greenockite (cadmium sulfide), Se replacing S, 1/18 substitution
functional: PBE0@PBE
calculated widest gap near the Fermi level: 2.926 eV
calculated gap between filled and empty levels: 2.926 eV
experiment: undoped CdS (P63mc): band gap 2.4 eV (bulk)

SrSnS3 (No. 62), In replacing Sn, with 25% indium
functional: HSE06
remark: doubtful
calculated widest gap near the Fermi level: 0.960 eV
net spin moment of the cell: 1 μB
largest spin moment on one atom: 0.288 μB

NbSe2Br2, sheet
functional: HSE06@PBE
calculated widest gap near the Fermi level: 1.723 eV
calculated gap between filled and empty levels: 1.723 eV

CsRbO2 (No. 44)
functional: GGA-PBE
calculated widest gap near the Fermi level: 1.829 eV
calculated gap between filled and empty levels: 1.829 eV